GW (G0W0@r2SCAN) run on rhombohedral Au1 Cu3 S2 [R32] finished: computed minimum direct band gap = 1.789 eV
HSE06 run on Ga3Al2P4Sb [R3m], -0.75% biaxial strain in the (11-20) plane finished: computed minimum direct band gap = 0.742 eV, median ħω of optical transitions = 5.194 eV
optB86b-vdW run on triclinic C2H18CdN2O12S2 [P-1], under biaxial strain of +1.6% in the (001) plane finished: computed minimum direct band gap = 4.819 eV
revM06 run on C6H10Se6 [C2], at 6 GPa finished: computed minimum direct band gap = 3.303 eV